Compound  Space group  Case  Functional  Remark  Result
quartz (silicon dioxide)  No. 154  C-Ge pair (C<sub>O</sub>–Ge<sub>Si</sub>), charge 0, spin 1, about C1 symmetry, nucleus: O with 1 Si at 1.61 Å and 1 Ge at 1.74 Å, 2.96 Å from the atom with the most spin  r2SCAN on HSE06 geometries  -  nuclear quadrupole coupling constant of ¹⁷O -6.15 MHz; Voronoi spin population of the atom 0.035 electrons
bare anatase TiO2(101)  -  F atom (bonded to 2 Ti of the surface) of reacted F2 (split into 2 × F (on Ti)), coverage 0.86 per nm²  HSE06 ΔSCF on r2SCAN+rVV10 geometries  not checked against measurements; other products may be lower  F 1s core-level shift with respect to F bound to another F in gaseous F<sub>2</sub> -6.45 eV